Crystal, Symmetry, Case, Theory, "Formation energy of a 5 nm particle, from slabs that a learned potential relaxed and DFT didn't [eV per atom]"
Sc3CsTe4, P63/mmc, -, "r2SCAN+rVV10, with faces that a learned potential relaxed and DFT didn't", -1.251
Ba3Ge2B6O16, P-1, -, "r2SCAN, with faces that a learned potential relaxed and DFT didn't", -2.602
AgCd2AlS4, I-42m, face: (1 1 2), "r2SCAN+rVV10, with faces that a learned potential relaxed and DFT didn't", -0.731
Dy5Se7, C2/m, -, "r2SCAN+rVV10, with faces that a learned potential relaxed and DFT didn't", -2.032
AlCr2O6, P321, face: (0 0 1), "r2SCAN, with faces that a learned potential relaxed and DFT didn't", -2.235
Fe2Sc3Si3, Cmcm, -, "r2SCAN, with faces that a learned potential relaxed and DFT didn't", -0.421
Sr2SiTe2Se2, P21/m, -, "r2SCAN+rVV10, with faces that a learned potential relaxed and DFT didn't", -1.318
CuAlSnS4, Imma, -, "r2SCAN+rVV10, with faces that a learned potential relaxed and DFT didn't", -0.688
Ba3Mo2O9, R-3c, -, "r2SCAN, with faces that a learned potential relaxed and DFT didn't", -2.711
Mn2LaSr3O8, Amm2, -, "r2SCAN, with faces that a learned potential relaxed and DFT didn't", -2.796
IrMgO4, P2/c, -, "r2SCAN, with faces that a learned potential relaxed and DFT didn't", -1.367
Rb2Mn2C12O12·2H2O, P21/c, -, "r2SCAN, with faces that a learned potential relaxed and DFT didn't", -1.070